First-principles data

tetragonal ZnCdSe2 (P-4m2) was studied in r2SCAN meta-GGA (remark: doubtful: it includes the strain energy of another functional's geometry), where its CdSe–ZnSe mixing energy (F-43m endmembers as reference) equals 15.21 meV/atom.